First-principles data

Task: estimate the vdW-DF2 result for a Cd-on-Sn substitution (Cd_Sn) in Pd2AuSn (space group P4/mmm) (on 1 of 8 sublattice sites) (remark: doubtful: it includes the strain energy of another functional's geometry).
Answer: energy of substitution -0.73 eV

Task: estimate the PBEsol result for a Ge-on-Si substitution (Ge_Si) (site 3 of 4) in SiO2 (silicon(IV) oxide) (space group P21/c) (on 1 of 16 sublattice sites).
Answer: energy of substitution 3.74 eV

Task: estimate the HSE06 result for a Bi-on-Se substitution (Bi_Se) (site 3 of 4) in Ta3RuSe8 (space group Cm) (on 1 of 16 sublattice sites) (remark: doubtful: it includes the strain energy of another functional's geometry).
Answer: energy of substitution 1.98 eV

Q: What does r2SCAN+SOC give for a Cd-on-Au substitution (Cd_Au) in Pd2Au (space group I4/mmm) (on 1 of 9 sublattice sites) (remark: doubtful: it includes the strain energy of another functional's geometry)?
A: The energy of substitution is -1.00 eV.

Q: What does PET-MAD-S 1.6 (machine-learned potential) give for a Sc-on-Nb substitution (Sc_Nb) (site 3 of 3) in Nb7Au (space group P4/mmm) (on 1 of 28 sublattice sites)?
A: The energy of substitution is -0.14 eV.

Q: What does r2SCAN give for a Cl-on-S substitution (Cl_S) in Pb3SSeTe (space group C2/m) (on 1 of 6 sublattice sites)?
A: The energy of substitution is -0.31 eV.

Task: estimate the r2SCAN result for a C-on-N substitution (C_N) in LaNiSiN (space group P4/nmm) (on 1 of 8 sublattice sites).
Answer: energy of substitution 2.56 eV

Task: estimate the PBEsol result for a Ta-on-Mn substitution (Ta_Mn) in MnGa4 (space group R-3m) (on 1 of 6 sublattice sites).
Answer: energy of substitution 0.84 eV

Q: What does PBEsol give for an erbium substitutional on tin in chalcopyrite zinc tin phosphide (sublattice concentration 1/8)?
A: The energy of substitution is -0.21 eV.

Task: estimate the HSE06 result for Ag substituting for Mg (11-fold site) in Mg3Pt2Sn2 (space group P63/mmc) (1 in 18) (remark: doubtful: it includes the strain energy of another functional's geometry).
Answer: energy of substitution 0.41 eV

Q: What does r2SCAN give for Hg substituting for Al in fluorite-type PtAl2 (space group Fm-3m) (1 in 16) (remark: doubtful)?
A: The energy of substitution is 1.92 eV.

Task: estimate the PET-OMat-S (machine-learned potential) result for Mo substituting for V (site 2 of 2) in V2Ir3Pt3 (space group P-6m2) (1 in 6).
Answer: energy of substitution 0.72 eV

Task: estimate the SOGGA result for substitutional Ga (Ga_Co) in hcp cobalt metal (on 1 of 36 sublattice sites) (remark: doubtful: it includes the strain energy of another functional's geometry).
Answer: energy of substitution -0.52 eV

Task: estimate the PET-OMat-S (machine-learned potential) result for Nb substituting for Ti in Hf3TiAs4 (space group P3m1) (1 in 4).
Answer: energy of substitution 0.98 eV

Q: What does HSE06 give for a Pt-on-Ag substitution (Pt_Ag) (4-fold site) in LaAg2Al2 (space group Cmme) (on 1 of 12 sublattice sites)?
A: The energy of substitution is -1.93 eV.

Task: estimate the LDA result for a Si-on-Zn substitution (Si_Zn) (site 2 of 5) in ZnS (zinc monosulfide) (space group Cm) (on 1 of 15 sublattice sites) (remark: doubtful: it includes the strain energy of another functional's geometry).
Answer: energy of substitution 2.89 eV

Q: What does PBEsol give for As substituting for S (site 2 of 2) in Ag2B2S3Se (space group C2) (1 in 12)?
A: The energy of substitution is 1.65 eV.

Q: What does r2SCAN give for Hg substituting for Au in Pd3Au2In3 (space group P63/mcm) (1 in 8)?
A: The energy of substitution is 0.30 eV.

Q: What does r2SCAN+rVV10 give for Fe substituting for Cr in MgCrF6 (space group R-3) (1 in 4)?
A: The energy of substitution is 3.09 eV.

Task: estimate the PBEsol result for a Hf-on-Ti substitution (Hf_Ti) in γ-titanium monoaluminide (space group P4/mmm) (on 1 of 16 sublattice sites).
Answer: energy of substitution 0.19 eV

Task: estimate the HSE06 result for Br substituting for Se (site 2 of 6) in BiAs3Se6 (space group P21/m) (1 in 24) (remark: doubtful: it includes the strain energy of another functional's geometry).
Answer: energy of substitution 0.23 eV

Task: estimate the HSE06 result for a Pb-on-vanadium substitution (Pb_V) in Cr3Si-type V3Ni (on 1 of 24 sublattice sites).
Answer: energy of substitution 1.66 eV

Task: estimate the SevenNet-0 (machine-learned potential) result for Mg substituting for In in U2Ni2In (space group P4/mbm) (1 in 6) (remark: doubtful: it relaxed to a cell whose proportions differ from the given one's by over 8%).
Answer: energy of substitution 0.59 eV

Task: estimate the OFR2 result for F substituting for C (next to 3 Al and 3 Zr) in Al4Zr2C5 (space group R-3m) (1 in 20) (remark: doubtful: it includes the strain energy of another functional's geometry).
Answer: energy of substitution -2.42 eV